First-principles data

## PbCdS₂ (space group R-3m, No. 166), on the lattice of PbCdSe2
PBE results
hole eff. mass (directional harmonic avg.): 0.585 mₑ

## InAl₃As₃Sb (space group Ima2, No. 46), on the lattice of GaAl3As3Sb
PBE+D3(BJ) results
hole eff. mass (directional harmonic avg.): 0.244 mₑ

## Ca₂ZrTiO₆ (space group Amm2, No. 38)
PBEsol results
hole eff. mass (directional harmonic avg.): 1.626 mₑ

## WMo₃Te₈ (space group Imm2, No. 44), +1.2% uniaxial strain along [010]
rev-vdW-DF2 results
remark: doubtful
hole eff. mass (directional harmonic avg.): 0.680 mₑ

## NiAs-type BaO, -2.4% uniaxial strain along [1-100]
vdW-DF results
hole eff. mass (directional harmonic avg.): 0.814 mₑ
strain energy: 2.981 meV per atom
uniaxial stress (tension positive): -1.831 GPa

## SrCeO₃ (space group P3m1, No. 156)
PBEsol results
hole eff. mass (directional harmonic avg.): 2.732 mₑ

## SnPbO₃ (space group Amm2, No. 38), -3.6% biaxial strain in the (001) plane, other dimensions held
GLLB-SC results
hole eff. mass (directional harmonic avg.): 0.698 mₑ

## GeSiO4 (space group P-6m2), at 8 GPa
PBE results
remark: doubtful
hole eff. mass (directional harmonic avg.): 1.858 mₑ

## K2SnBr6 (space group P21/c), -1.5% biaxial strain in the (001) plane
r²SCAN results
remark: doubtful
hole eff. mass (directional harmonic avg.): 3.371 mₑ

## CaPbPt₃O₈ (space group R3m, No. 160)
revTPSS results
hole eff. mass (directional harmonic avg.): 1.380 mₑ

## ScFeCl6, sheet, -1% biaxial strain in its plane
PBEsol results
remark: doubtful
hole eff. mass (directional harmonic avg.): 3.753 mₑ

## Li₂TaNbS₆ (space group R3, No. 146), +1% biaxial strain in the (0001) plane
PBE results
hole eff. mass (directional harmonic avg.): 0.760 mₑ
strain energy: 1.021 meV per atom
mean biaxial stress (tension positive): 0.914 GPa